optB88-vdW//r²SCAN+rVV10 run on (2×1)-reconstructed Si0.5Ge0.5(100) with each dimer atom capped by one H, AsH3 adsorbed, surface cell area 1.22 nm² (remark: not checked against measurements; one random arrangement of the alloy) finished: molecular adsorption energy (negative if bound) = -0.28 eV
rev-vdW-DF2//r²SCAN+rVV10 run on LaF3 bulk [P-3c1], etch reaction LaF3(s) + 3 Hhfac(g) → La(hfac)3(g) + 3 HF(g) (remark: only r2SCAN+rVV10 has a lab check's verdict) finished: overall reaction energy per atom removed = 2.97 eV
ωB97M-V//ωB97X-D3(BJ) run on the gas-phase dissociation Ir(allyl)(CO)2⁺ → Ir(allyl)(CO)⁺ + CO (remark: not checked against measurements; far from the other functionals) finished: dissociation energy at 0 K = 1.89 eV
rev-vdW-DF2 run on gaseous Sn(C9H15N2Si)Cl3 (C9H15N2Si has SMILES Cc1cccc([N-][Si](C)(C)C)n1), from the crystal with space group P-1, 4 formula units per primitive cell finished: dipole moment = 6.42 D, mean Sn-Cl bond length = 2.362 Å, mean Sn-N bond length = 2.199 Å
DFT (r2SCAN) run on diamond cubic Si [Fd-3m], vacancy of Si next to interstitial H, charge 0, Cs symmetry, local vibrational mode: the 2nd highest of 3, a bend or wag of H across its bond to Si finished: isotope shift of the harmonic wavenumber (³⁰Si in place of ²⁸Si at a Si 1.49 Å from the defect's H) = -1.6 cm-1
rev-vdW-DF2 run on Co/Si-terminated CoSi(100) with one Co atom 0.9 Å below the surface replaced by Al, Al moves off-site on relaxation (remark: this method missed its lab check on pure metals) finished: segregation energy (from the like site 4.3 Å deep, negative if this site is favored) = -0.99 eV
DFT (r2SCAN) run on the Σ29 (423)[11-2] symmetric tilt grain boundary in diamond-cubic C (remark: from thin grains and few k-points, so it can be tenths of an eV off) finished: highest occupied level relative to the bulk valence band maximum = -0.20 eV, lowest empty level relative to the bulk conduction band minimum = 0.03 eV
r²SCAN+rVV10 run on initially bare Pt(111), after adsorbing 3.7 Br per nm², reaction 1/2 Br2(g) → Br(surface), 0.80 nm² cell (remark: this method missed its lab check; r2SCAN+rVV10's magnetism here may be an artefact) finished: mean reaction energy (from zero up to this coverage) = -1.68 eV, mean reaction energy (from 1.2 per nm² up to this coverage) = -1.64 eV
DD-PBE0 run on V_O in a-In-Ga-Zn-O (In:Ga:Zn = 1:4:1), model 3 (174 atoms/cell) (remark: a learned potential made the glass; not checked against measurements) finished: transition level below conduction band (+2/0, between each charge's most stable site) = 0.60 eV
r²SCAN-D4//ωB97X-D3(BJ) run on the gas-phase dissociative electron attachment e⁻ + SiF(OH)3 → Si(OH)3⁻ + F (remark: not checked against measurements) finished: thermochemical threshold energy at 0 K = 5.75 eV
DFT (LDA) run on Ti-site co-substituted BaTiO3 perovskite (1 Ga + 1 Nb, 8-f.u. cell), lowest-energy configuration found, zero stress, space group Cm, pseudocubic axes with a ≤ b ≤ c (remark: the same calculation in PBEsol on the r2SCAN+rVV10 structure missed its lab check) finished: optical permittivity along a = 6.03, optical permittivity along b = 6.03, optical permittivity along c = 5.98
rev-vdW-DF2//r²SCAN+rVV10 run on otherwise hydrogen-covered germanium (001)-(2×1) surface, reaction SiH2Cl* + H* → SiH2* + HCl(g) (elimination from an adsorbed fragment; the group's Cl leaves with the other site's H) at neighbouring atoms of two dimers in one row (Ge-SiH2Cl and Ge-H), 2.56 nm² supercell (remark: not checked against measurements; the path's product lies well above the lowest) finished: reaction energy (to the separated products) = 2.53 eV, reaction energy (to the adsorbed products, before desorption) = 2.21 eV, desorption energy of the gaseous product = 0.32 eV
rev-vdW-DF2//r²SCAN+rVV10 run on SiMe4 adsorbed on a free monolayer of MoS2, with one top S in 16 missing, non-dissociative adsorption, θ = 0.72 nm⁻² (remark: not checked against measurements) finished: adsorption energy (negative if bound) = -0.40 eV
binary-encounter-Bethe (BEB) theory on Hartree-Fock orbitals with an ωB97M-V threshold run on gaseous ZnCl2(CO), name: carbonyldichlorozinc (remark: not checked against measurements) finished: peak total electron-impact ionization cross section = 11.2 Å², electron energy at the peak of the ionization cross section = 79 eV
PBEsol + a Boltzmann size-effect model run on magnesium nickel germanide MgNiGe [Pnma], single-crystalline, specularity parameter p = 0, average over crystal orientations (remark: not checked against measurements; its bulk resistivity comes from a calculation that missed its lab check) finished: square-wire resistivity at 295 K (5 nm wide) = 52.0 μΩ cm, square-wire resistivity at 295 K (10 nm wide) = 35.6 μΩ cm, square-wire resistivity at 295 K (20 nm wide) = 27.2 μΩ cm, square-wire resistivity at 295 K (50 nm wide) = 22.2 μΩ cm
scalar-relativistic ωB97M-V run on single gas-phase pair of neutral Sc and Rb atoms, pair energy minus the sum of the isolated-atom energies, lowest state found (remark: not checked against measurements) finished: interaction energy (1.2 Å apart) = 65.19 eV, interaction energy (1.3 Å apart) = 45.53 eV, interaction energy (1.4 Å apart) = 32.09 eV, interaction energy (1.5 Å apart) = 22.76 eV, interaction energy (1.6 Å apart) = 16.14 eV, interaction energy (1.8 Å apart) = 8.189 eV